2H-GaAs, +2% equibiaxial strain in (10-10), other strain components zero by PBEsol+D3 (remark: doubtful: the gap is so narrow that the bands may be crossed or inverted) -> calculated smallest direct gap 0.086 eV [experiment: unstrained GaAs (F-43m): band gap 1.42 eV (300 K, bulk)]
ScInO3 (R-3) by hybrid DFT (HSE06) -> calculated smallest direct gap 5.334 eV
triclinic ordered In4Ge0.5Si0.5O8 (P-1, triclinic), P = 6 GPa by PBE0@PBE -> calculated smallest direct gap 3.656 eV
anti-Ruddlesden–Popper Ca4As2O (I4/mmm, tetragonal), +1% uniaxial deformation along [001] by TPSS -> calculated smallest direct gap 1.482 eV